DFT results

Within GGA-PBEsol, Hf₂N₅Nb₂Zr (space group No. 160) is found to have a lattice constant a of 3.151 Å, a lattice constant c of 38.64 Å, a density of 10.55 g/cm³, a mean distance to the nearest neighbour of 2.215 Å, a shortest distance from Nb to its first shell of neighbours of 2.204 Å and a longest distance from Nb to its first shell of neighbours of 2.239 Å.
AgCrS₄Sn (space group No. 10) was studied in PET-OMat-S (machine-learned potential), where its formation energy equals -0.4 eV/atom.
Within BLYP, 15R-SiC (space group R3m) (-1.5% biaxial strain in the (0001) plane) is found to have an electron effective mass of 0.38 m_e. In experiments on unstrained SiC (15R, R3m), the electron mass is 1 m_e.
Mg₃P₄Y₂ (space group No. 215) was studied in MACE-MPA-0 (machine-learned potential) (remark: without LO-TO splitting), where its highest zone-center phonon equals 342 cm-1.